Formula; Symmetry; System; Functional; Result
Sc2BiS; R-3m; Se-for-S substitution, 1 out of 7; DFT-r2SCAN; "length of lattice vector a 3.922 Å; cell length c 19.98 Å; doped-site bond distance d_avg, averaged over the 6 nearest neighbours 2.773 Å; relative change in volume per atom 1.038 %"
CsRbTe3; Cmc21; -; DFT-HSE06; "length of lattice vector a 8.729 Å; cell parameter along the b axis 11.93 Å; cell length c 8.641 Å; density 4.436 g/cm^3; mean nearest-neighbour (NN) spacing 3.182 Å; average nearest-neighbor distance around Rb (CN = 8) 3.880 Å"
Ir3InB; R-3m; -; DFT-r2SCAN; "length of lattice vector a 5.856 Å; cell length c 7.168 Å"
Fe5Rh; -; (100) thin film, slab thickness of about 13 Å; DFT-PBEsol; "length of lattice vector a 2.848 Å; cell parameter along the b axis 5.722 Å; mean nearest-neighbour (NN) spacing 2.434 Å; thickness d from the bottommost to the topmost atom 11.44 Å"